Calculated properties

tungsten cobalt boride W₂CoB₂ [Immm], (011) facet, terminated by a half layer of Co over WB | r2SCAN | work function Φ 4.53 eV